When wurtzite GaN with Mg on 6.25% of the cation sites and W on 2.08% of the cation sites (stress-free, one quasi-random Ga44Mg3WN48 cell, lowest unconstrained path found for polarization reversal in 48 formula units) is calculated with r²SCAN+rVV10 (remark: not checked against measurements), the polarisation switching barrier is 107.0 meV per formula unit.
We ran RPBE//rev-vdW-DF2 on Ru(tmm)(CO)3 adsorbed on Al/Ru-terminated RuAl(110) (tmm: trimethylenemethane) (remark: the same calculation in rev-vdW-DF2 missed its lab check on binding energies; a pose with a barely broken bond is lower; some starts fell apart, so it may be short-lived) and found that its ΔG<sub>ads</sub> (harmonic approximation, 200 °C, 10 Pa) is 0.53 eV, its ΔG<sub>ads</sub> (harmonic approximation, 300 °C, 10 Pa) is 0.84 eV and its ΔG<sub>ads</sub> (harmonic approximation, 400 °C, 10 Pa) is 1.15 eV.
We ran HSE06 ΔSCF on r²SCAN+rVV10 geometries on a surface O atom (bonded to H and Si, and to Al of the adsorbate; level with the adsorbate-free surface's top heavy atom) beside intact adsorbed AlCl3 on Si<sub>0.5</sub>Ge<sub>0.5</sub>(100) slab with one Si-bound OH and one Ge-bound H per dimer, alternating between the two sides of the row (surface coverage 0.82 nm⁻²) (remark: its lab check passed, but had no case like this; one random arrangement of the alloy) and found that its O 1s core ionization energy (relative to the vacuum level of the surface with no adsorbate, calibrated using one experimental peak) is 538.26 eV.
We ran r2SCAN meta-GGA on cobalt substituting for titanium in anatase (TiO<sub>2</sub>) (net magnetization 1 μB (q = 0), 2 μB (q = -1), metastable geometry for q = -1) (remark: the same atoms are lower as another defect; a lower electronic state was found) and found that its configuration-coordinate difference ΔQ between the q = 0 and q = -1 equilibrium geometries is 1.38 amu^½ Å and its largest atomic displacement between the 0 and -1 charge states is 0.13 Å.
When amorphous indium antimony oxide (In:Sb = 5:1 in atomic ratio) with interstitial hydrogen (charge +1, hydroxyl O bonded to In at 2.16, 2.20 and 2.41 Å, next O at 1.62 Å from H) is calculated with r2SCAN meta-GGA (remark: a learned potential made the glass; this method's wavenumbers just missed their lab check), the harmonic wavenumber of the O–H stretching mode is 2980 cm-1, the bond length d(O-H) is 1.002 Å and the net charge on H by Bader partitioning is 0.63 e.
We ran optB88-vdW//rev-vdW-DF2 on SiCl<sub>4</sub>* dissociation to SiCl<sub>3</sub>* + Cl* over Si-precovered, Si-terminated tetragonal MoSi<sub>2</sub>(112) (16.9 adatoms/nm²) (surface cell area 1.24 nm²) (remark: the same calculation in rev-vdW-DF2 missed its lab check on clean surfaces' barriers; the layer has a lower arrangement that the search missed; the surface itself rearranges; counts from the reactant's rearranged layer; DFT didn't follow the whole path) and found that its saddle-point energy with respect to the gaseous reactant is -0.17 eV and its ΔE<sub>a</sub>,app (covered − clean), with gas-phase reference states is -0.52 eV.
When a C atom (in C2H5Al; bonded to 2 H, C and Al) of reacted AlEt3 (split into C2H5Al (on Pt) and 2 × C2H5 (on Pt)) on adsorbate-free Pt (111) facet (surface coverage 0.94 nm⁻²) is calculated with PBEsol ΔSCF on r²SCAN+rVV10 geometries (remark: its lab check passed, but had no case like this; other products may be lower), the binding energy of the C 1s photoemission line (zero at the Fermi level, calibrated using one measured line) is 283.45 eV.
When a defect pair of a gallium interstitial and boron substituting for gallium in hexagonal GaN (charge 0, Cs symmetry, local vibrational mode: the highest of 4, mainly a stretch of N-B) is calculated with r2SCAN meta-GGA, the harmonic vibrational wavenumber is 1563 cm-1, the harmonic LVM frequency for ¹⁰B instead of ¹¹B at the defect B site is 1608 cm-1 and the ν̃_harm (¹⁴N → ¹⁵N at an N 1.32 Å from the defect B) is 1541 cm-1.
When the reactant complex of the gas-phase protolysis Ir(cod)Cp + HCOOH → Ir(HCOO)(cod) + CpH (singlet; cod: 1,5-cyclooctadiene) is calculated with ωB97X-D3(BJ), the S<sub>rel</sub> (298 K, 1 bar, separated reactants as zero) is -162.3 J/(mol K) and the sum of Hirshfeld atomic charges Σq over the fragment from reactant 1 is 0.05 e.
We ran r²SCAN+rVV10 on the etch reaction CuCl(s) + Hacnac(g) → Cu(acnac)(g) + HCl(g) (acnac = 4-iminopent-2-en-2-olate) of crystalline CuCl (F-43m) and found that its energy change of the overall reaction per etched atom is 2.59 eV.
We ran harmonic transition-state theory on optB88-vdW//rev-vdW-DF2 on the reaction Rh(Cp)* → Rh* + (Cp)* on Rh(211) (remark: the same calculation in rev-vdW-DF2 missed its lab check on barriers; an adsorbate's ring lies on the surface, and has nearly left its metal) and found that its log₁₀ of the forward rate constant k<sub>f</sub> (s⁻¹) at 200 °C is 8.1, its log₁₀ of the forward rate constant k<sub>f</sub> (s⁻¹) at 300 °C is 8.9 and its log₁₀ of the forward rate constant k<sub>f</sub> (s⁻¹) at 400 °C is 9.5.
We ran DD-PBE0 on HSE06 geometries on a defect pair of a magnesium substitutional and a germanium substitutional in C (Fd-3m) (charge +1, spin 1/2, about Cs symmetry, nucleus: C with 3 C at 1.47 to 1.60 Å and 1 Mg at 1.86 Å, with the most spin) and found that its isotropic ¹³C hyperfine coupling constant is 58.4 MHz, its axial component b of the carbon-13 hyperfine tensor (A∥ = a + 2b) is 39.6 MHz and its net spin within the atom's Voronoi cell is 0.325 electrons.